Formula & Symmetry & Functional & V/N [Å³ per atom] \\
\hline
Hf3Zr3GaSb2 & P-62m & r2SCAN & 21.5 \\
HfZrSnS6 & R3 & SevenNet-l3i5+D3(BJ) (machine-learned potential) & 22.1 \\